DFT results

Ga₄HgLa₂Pd₂Zn [#21]; PBEsol (remark: doubtful: the cell and its end members may not have kept one structure); enthalpy of mixing ΔH_mix from the I4̄m2 end members LaPdZnGa₂ and LaPdHgGa₂ -4.963 meV atom⁻¹